Calculated properties

| Crystal | Space group | System | Theory | Remark | E_f [eV] |
|---|---|---|---|---|---|
| monoclinic BaS2 | C2/c, no. 15 | neutral vacant sulfur site (VS), supercell of 24 atoms, under sulfur-rich conditions | RPBE | doubtful: it includes the strain energy of another functional's geometry | 0.47 |
| trigonal B2NP | P3m1, no. 156 | neutral vacant nitrogen site (VN), 36-atom supercell, referenced to the pure elements | PBE | doubtful: it includes the strain energy of another functional's geometry | 1.87 |